Computed values

B4 Ce1 Re1 (space group Pbam), (100) face, outermost layer B (out of CeReB), subsurface B, CeRe (out of CeReB), B, B, B, B, CeReB, B, B, CeReB and B
functional: r2SCAN
shift of the outer B atoms toward the vacuum, relative to the slab midplane: -0.37 Å

B2 Ni1 Ta1 (space group Pnma), (101) face, outermost layer 2 Ni, subsurface 2 B
functional: r2SCAN
shift of the outer Ni atoms toward the vacuum, relative to the slab midplane: -0.05 Å

Cu1 La3 S7 Sn1 (space group P6_3), (10-10) face, outermost layer S, subsurface S and La
functional: r2SCAN
shift of the outer S atoms toward the vacuum, relative to the slab midplane: -0.10 Å

2H-MoSe2, (0001) face, outermost layer Se, subsurface Mo
functional: r2SCAN+rVV10
shift of the outer Se atoms toward the vacuum, relative to the slab midplane: 0.00 Å

Mo1 P2 (space group Cmc2_1), (010) face, outermost layer P, subsurface Mo
functional: r2SCAN
shift of the outer P atoms toward the vacuum, relative to the slab midplane: -0.01 Å

Mo4CrSi3 (space group I4/mcm), (101) surface, ending in Mo over Si
functional: r2SCAN
shift of the outer Mo atoms toward the vacuum, relative to the slab midplane: -0.29 Å

rutile MgF2 (space group P42/mnm), (100) surface, ending in F over Mg
functional: r2SCAN
shift of the outer F atoms toward the vacuum, relative to the slab midplane: 0.07 Å

K2 O8 Rb1 Tb1 V2 (space group P-3m1), (01-12) face, outermost layer O, subsurface KO
functional: r2SCAN
shift of the outer O atoms toward the vacuum, relative to the slab midplane: -0.08 Å

IrO2 (space group P42/mnm), (110) surface, ending in O over Ir2O2
functional: r2SCAN
shift of the outer O atoms toward the vacuum, relative to the slab midplane: -0.01 Å

HfCoP (space group Pnma), (210) surface, ending in P over Hf
functional: r2SCAN
shift of the outer P atoms toward the vacuum, relative to the slab midplane: 0.01 Å

Cr3 N1 Rh1 (space group Pm-3m), (110) face, outermost layer half a layer of Cr, subsurface CrRhN
functional: r2SCAN
shift of the outer Cr atoms toward the vacuum, relative to the slab midplane: -0.28 Å

MoFe2 Laves phase, (10-10) face, outermost layer Mo2Fe, subsurface 2 Fe
functional: r2SCAN
shift of the outer Mo atoms toward the vacuum, relative to the slab midplane: -0.34 Å
shift of the outer Fe atoms toward the vacuum, relative to the slab midplane: 0.12 Å

As1 Y1 Zr1 (space group I4/mmm), (103) face, outermost layer half a layer of Zr, subsurface As
functional: r2SCAN
shift of the outer Zr atoms toward the vacuum, relative to the slab midplane: -0.10 Å

Co2 Ni1 (space group Cmcm), (110) face, outermost layer CoNi, subsurface 2 Co
functional: r2SCAN
shift of the outer Co atoms toward the vacuum, relative to the slab midplane: -0.05 Å
shift of the outer Ni atoms toward the vacuum, relative to the slab midplane: -0.09 Å

Ca1 F6 Sr1 V1 (space group P-31c), (10-12) face, outermost layer 2 F, subsurface F
functional: r2SCAN+U
shift of the outer F atoms toward the vacuum, relative to the slab midplane: -0.07 Å

Au2 Gd2 Sn1 (space group P4/mbm), (201) face, outermost layer Au, subsurface Gd
functional: r2SCAN
shift of the outer Au atoms toward the vacuum, relative to the slab midplane: -0.19 Å

NaLaNiWO6 (space group P21/m), (001) surface, ending in half a plane of Na2O2 over WO2
functional: r2SCAN+U
shift of the outer O atoms toward the vacuum, relative to the slab midplane: 0.02 Å
shift of the outer Na atoms toward the vacuum, relative to the slab midplane: -0.34 Å

ordered Bi2Te2.5Se0.5 (space group C2/m), (100) face, outermost layer BiTe2, subsurface Bi
functional: r2SCAN+rVV10
shift of the outer Bi atoms toward the vacuum, relative to the slab midplane: -0.30 Å

H3 K1 N1 O3 P1 (space group P2_1/c), (011) face, outermost layer O, subsurface OH
functional: r2SCAN
shift of the outer O atoms toward the vacuum, relative to the slab midplane: -0.06 Å

F4 Fe1 Sn1 (space group P-1), (100) face, outermost layer half a layer of Fe, subsurface F
functional: r2SCAN+U
shift of the outer Fe atoms toward the vacuum, relative to the slab midplane: -1.26 Å

Ca2 O4 Ru1 (space group Pbca), (100) face, outermost layer O, subsurface O and Ca2Ru
functional: r2SCAN
shift of the outer O atoms toward the vacuum, relative to the slab midplane: -0.04 Å

wurtzite-derived BeSiN2, (010) face, outermost layer BeSiN2, subsurface BeSiN2
functional: r2SCAN
shift of the outer N atoms toward the vacuum, relative to the slab midplane: -0.02 Å
shift of the outer Si atoms toward the vacuum, relative to the slab midplane: -0.24 Å
shift of the outer Be atoms toward the vacuum, relative to the slab midplane: -0.19 Å

YMgInTe3 (space group Cmcm), (130) surface, ending in Mg over In
functional: r2SCAN+rVV10
shift of the outer Mg atoms toward the vacuum, relative to the slab midplane: -0.27 Å

O2 V1 (space group Pca2_1), (110) face, outermost layer O, subsurface V
functional: r2SCAN+U
shift of the outer O atoms toward the vacuum, relative to the slab midplane: 0.25 Å

T′-La2CuO4 (space group I4/mmm), (001) surface, ending in half a plane of CuO2 over La
functional: r2SCAN
shift of the outer Cu atoms toward the vacuum, relative to the slab midplane: -0.04 Å
shift of the outer O atoms toward the vacuum, relative to the slab midplane: -0.35 Å

chalcopyrite ZnSnN2, (110) face, outermost layer ZnSnN2, subsurface ZnSnN2
functional: r2SCAN
shift of the outer Sn atoms toward the vacuum, relative to the slab midplane: -0.17 Å
shift of the outer Zn atoms toward the vacuum, relative to the slab midplane: -0.23 Å

Cu2 Ge2 La1 (space group I4/mmm), (101) face, outermost layer half a layer of La, subsurface Cu
functional: r2SCAN
shift of the outer La atoms toward the vacuum, relative to the slab midplane: -0.28 Å

GdFeO3-type SrRuO3, (100) face, outermost layer 2 O, subsurface Sr
functional: r2SCAN
shift of the outer O atoms toward the vacuum, relative to the slab midplane: -0.18 Å

BaLa2ZnS5 (space group I4/mcm), (112) surface, ending in half a plane of Zn2S2 over S
functional: r2SCAN
shift of the outer Zn atoms toward the vacuum, relative to the slab midplane: -0.49 Å
shift of the outer S atoms toward the vacuum, relative to the slab midplane: -0.23 Å

Y1 Zn3 (space group Pnma), (101) face, outermost layer YZn, subsurface Zn
functional: r2SCAN
shift of the outer Zn atoms toward the vacuum, relative to the slab midplane: 0.01 Å
shift of the outer Y atoms toward the vacuum, relative to the slab midplane: -0.19 Å

C18H32MnN2O8P2 (space group P-1), (111) face, outermost layer half a layer of H, subsurface H
functional: r2SCAN+rVV10
shift of the outer H atoms toward the vacuum, relative to the slab midplane: 0.06 Å

Ba1 O5 Si2 (space group C2/c), (100) face, outermost layer half a layer of O, subsurface half a layer of SiO, half a layer of SiO, half a layer of O and O
functional: r2SCAN
shift of the outer O atoms toward the vacuum, relative to the slab midplane: -0.70 Å